DFT results

At the DFT (PBEsol) level, ZnYAlCa in P4mm, tetragonal shows a bulk modulus B of 50 GPa. According to MACE-MPA-0 (machine-learned potential), Bi₂La₂O₄SeS in Pm, monoclinic has a V/N of 21.1 Å³/atom. At the DFT (PBEsol) level, Al₃Ga₂O₈ in C2/m, monoclinic (+1% equibiaxial strain in (010)) shows a DOS within ~0.4 eV of E_F of 0.399 states/eV per atom, a strain energy per atom of 2.164 meV/atom and a mean in-plane stress (negative in compression) of 3.367 GPa. At the DFT-LDA level, Na₂AsPS₄ in P1, triclinic ([001] axis strained uniaxially by +2%) shows a V/N of 21.2 Å³/atom. At the r2SCAN+rVV10 level, TlNbOBr4 in C2 (+5.4% shear strain between [010] and [100]) shows a mean NN distance of 2.437 Å, a smallest first-neighbour distance of niobium of 1.766 Å and a largest Nb–ligand distance in the first coordination shell of 1.766 Å. According to DD-PBE0, ScAlN2 in P3m1 has a computed lowest direct band-gap energy E_dir of 4.507 eV. At the DFT-LDA level, La3SnO in Pm-3m (+1.6% biaxial strain in the (001) plane, other dimensions held) (remark: without LO-TO splitting) shows a highest-frequency Γ mode without LO–TO splitting of 367 cm⁻¹. According to DFT (PBEsol), TiSi2C3 in P3m1 (at 10 GPa) (remark: without LO-TO splitting) has a highest-frequency Γ mode without LO–TO splitting of 868 cm⁻¹.